r²SCAN predicts that orthorhombic Hf$_3$Rh$_6$Zn$_2$Ga (No. 71) (external pressure of 10 GPa) has a density of states N(E) averaged over approximately E$_F$ ± 0.4 eV of 0.407 states/eV per atom.

HSE predicts that NiAg2Sn2 (P-6m2) has a bulk elastic modulus of 91 GPa.

HSE06+BSE gives cubic BeTe (No. 216) a refractive index at 589 nm including excitonic effects of 2.989. In experiments on BeTe (F-43m), the refractive index is 2.65 (at 589 nm).

r²SCAN gives hexagonal ScGaCu$_2$O$_4$ (No. 187) (2:2 superlattice) a density of 5.331 g/cm^3, a mean distance to the closest neighbouring atom of 1.895 Å, an a-axis lattice constant of 3.099 Å, a lattice constant c of 22.90 Å, an average distance from Sc to its 6 nearest neighbors of 2.087 Å and an average distance from Ga to its 6 nearest neighbors of 2.034 Å.

GGA-PBEsol predicts that orthorhombic Ge$_4$Se$_3$Te (No. 65) (remark: without LO-TO splitting) has a highest phonon wavenumber at q = 0 (without LO–TO splitting) of 186 1/cm.

GAM predicts that trigonal BaMgPd$_2$Zn$_2$ (No. 164) (ε$_{biax}$ = +1% in the (11-20) plane) (remark: without LO-TO splitting) has a highest phonon wavenumber at q = 0 (without LO–TO splitting) of 231 1/cm.

DFT-LDA gives rhombohedral InGa$_3$P$_4$ (No. 160) a formation energy from the elements of -0.35 eV atom⁻¹.

GGA-PBEsol gives trigonal Na$_2$SrS$_2$ (No. 164) a stiffness matrix element C13 of 25.71 GPa, a stiffness matrix element C33 of 60.17 GPa, a stiffness matrix element C44 of 27.09 GPa, a Poisson's ratio from the Hill-averaged bulk and shear moduli of 0.251, a polycrystalline longitudinal elastic wave velocity v$_l$ of 5.112 km s⁻¹ and an isotropic aggregate V$_S$ of 2.947 km s⁻¹.